Within DFT-r2SCAN, Sc3MnCo4Ru4Al4 [P-43m] is found to have a rigidity modulus of 84 GPa and an E-modulus of 212 GPa.
Within r²SCAN+rVV10, Y2SeI2 [No. 164] is found to have a volumetric mass density of 5.42 g/cm³, a ΔE vs. competing phases of -43 meV/atom, a crystal binding energy relative to isolated atoms of 4.61 eV/atom and an electronic density of states at the Fermi level N(EF) of 0.32 per eV per atom.
Cu2GaAlS4 [I-4] was studied in DFT-HSE06, where its calculated E_gap equals 2.61 eV.
The (101) facet of TlAgZn2As2Se6 [No. 23] was studied in DFT-r2SCAN, where its surface energy γ equals 0.35 J m⁻².